First-principles data

Ca3Ag4Ge4 (space group Immm, no. 71) | r²SCAN | single-crystal elastic constant C11: 116 GPa | single-crystal elastic constant C12: 42.4 GPa | single-crystal elastic constant C13: 43.2 GPa | single-crystal elastic constant C22: 122 GPa | single-crystal elastic constant C23: 44.7 GPa | single-crystal elastic constant C33: 115 GPa
Th2PON (space group P3m1, no. 156) | r2SCAN shifted to the HSE06 gap | refractive index for 589 nm light polarised normal to the c axis: 3.16 | n (E ∥ c, λ = 589 nm): 3.18
La2MgAg3Ga4 (space group P-4m2, no. 115) | r²SCAN | R at λ = 450 nm: 49 % | R at λ = 550 nm: 53 % | R at λ = 633 nm: 58 % | R at λ = 650 nm: 59 %
NaCuMnCl6 (space group P312) | HSE | calculated band gap: 0.59 eV
KBe2ScCl8 (space group R-3, no. 148) | r2SCAN+rVV10 shifted to the HSE06 gap | threshold energy for direct absorption of 1 per micrometer: 4.40 eV | calculated absorption onset energy minus bandgap: 0.04 eV | threshold energy for direct absorption of 10 per micrometer: 5.22 eV | direct contribution to the absorption coefficient at 589 nm: 0.00 per μm | theoretical maximum power conversion efficiency of a 0.5 μm thick solar cell from direct absorption: 0.0 %
Mg4TaRh5 (space group P4/mmm) | r²SCAN | minimum Mg–Rh interatomic distance: 2.64 angstrom | minimum Ta–Rh interatomic distance: 2.66 angstrom
Ta2NbW3Mo6 (space group Immm, no. 71) | r²SCAN | maximum ρλ over the transport axes: 8.50 ×10⁻¹⁶ Ω m²
NaLiMnO3 (space group C2/m, no. 12) | r2SCAN+U | number of 3d electrons per manganese atom in filled states: 4.8 | occupied Mn 3d band center relative to the valence band maximum: -3.40 eV | number of 2p electrons per oxygen atom in filled states: 5.1 | occupied O 2p band center relative to the valence band maximum: -2.13 eV
SrPdSb (space group I4_1md, no. 109) | r2SCAN+rVV10 | Fermi-level DOS including spin-orbit effects: 0.38 per eV per atom
Pt2InS3 (space group P-3m1) | r²SCAN | zz component of the In electric-field-gradient tensor in its principal axis system: -8.01 ×10²¹ V/m² | In quadrupolar asymmetry parameter η_Q: 0.00 | In quadrupolar coupling magnitude: 149 MHz | highest zero-field quadrupole resonance frequency of the In nuclei: 24.9 MHz | zz component of the S electric-field-gradient tensor in its principal axis system: -4.75 ×10²¹ V/m² | S quadrupolar asymmetry parameter η_Q: 0.47
CmSb5O12 (space group R-3m, no. 166) | r²SCAN | electron DOS effective mass: 4.0 m0 | effective conduction band density of states (300 K): 2e+20 cm^-3 | splitting between the lowest CB and the next like-spin CB: 0.45 eV | spin splitting between the conduction band edges: 0.02 eV | hole effective mass: 4.8 m0 | hole density-of-states effective mass: 8.2 m0
Rb2TeBr2Cl4 (space group I4/m, no. 87) | r2SCAN+SOC | valence-band spin-splitting energy: 0.00 meV | spin-splitting coefficient α_VB: 0.00 eV Å | spin-orbit-induced spin splitting in the conduction band: 0.00 meV | k-linear conduction-band spin-splitting coefficient: 0.00 eV Å